With r2SCAN+rVV10, we obtain for a free-standing (110) film of 4 cation layers cut from rutile (P42/mnm) SnO2 (2×1 cell, with 2 × (O added as a peroxide) on each face per 43 Å² cell) (remark: not checked against measurements) a ⟨d<sub>M</sub>–O⟩ for surface μ_3-O of 2.11 Å, an average Bader charge of 3-fold coordinated surface O of -1.27 e, a mean bond length of peroxide O bound to 1 cation (at the surface) of 2.12 Å, a mean Bader charge of peroxide O bound to 1 cation (at the surface) of -0.52 e, a mean bond length of peroxide O bound to 2 cations at the surface of 2.14 Å and a mean Bader charge of peroxide O bound to 2 cations at the surface of -0.70 e.
Calculations on a Pca2_1 Hf<sub>0.5</sub>Zr<sub>0.5</sub>O<sub>2</sub> (011) slab in vacuum (8 cation layers) (polar axis c, Hf and Zr in alternate planes, with 2 × (F⁻ added on the positive face and O replaced by F on the negative face) per 37 Å² cell) with r2SCAN+rVV10 (remark: not checked against measurements; it may have no barrier to the lower form; only metastable) yield a mean bond length of oxygen with 3 cation neighbours on the negatively polarised face of 2.13 Å and a mean atoms-in-molecules (AIM) charge per O atom bonded to 3 cations at the negative (P−) polar face of -1.30 e.